compound & space group & method & surface energy [J/m2] \\
\hline
(111) monoclinic Rh$_{3}$Ca$_{4}$ surface & C2/c & r2SCAN meta-GGA & 0.81 \\
(10-13) trigonal Mg$_{2}$LaP$_{2}$ surface & P-3m1 & r2SCAN meta-GGA & 0.83 \\